HSE gives Cl6 Cs2 Li1 Sc1 [#225] a calculated band-gap energy of 5.38 eV. r²SCAN predicts that Co1 Pd1 [#63] has a formation energy per atom of 0.03 eV atom⁻¹.